Computed values

According to r2SCAN+rVV10, a gain peak (mostly the symmetric C-H stretch of CH3 bonded to N) in the infrared difference spectrum (after less before, reacting groups only, field normal to the surface, 20 cm-1 line width) of the step HfCp(NMe2)3 → Hf(C5H5)(NMe2)2* + NMe2* on p(2×2) buckled-dimer reconstruction of clean Si(100) (computational cell 1.2 nm² in area) (remark: the product may have lower forms) has a harmonic normal-mode frequency of 2942 cm^-1.

At the r2SCAN+rVV10 level, the band of the O-H stretch of hydrogen-bonded OH bonded to Si (the higher in wavenumber of 2 such; one mode per cell) at the reacting site after the step O-SiMe3* + ZrCp(NMe2)3 → O-Zr(C5H5)(NMe2)2* + SiMe3(NMe2) (earlier: SiMe3(NMe2) binds at O-H and loses NMe2 as HNMe2) on α-cristobalite SiO₂(101) with a single-silanol density of 4.9 nm⁻² (computational cell 1.6 nm² in area) (remark: such values missed their lab check in r2SCAN+rVV10; the product may have lower forms) shows a harmonic normal-mode frequency of 3532 cm^-1 and a harmonic wavenumber after deuteration (H → D) of 2574 cm^-1.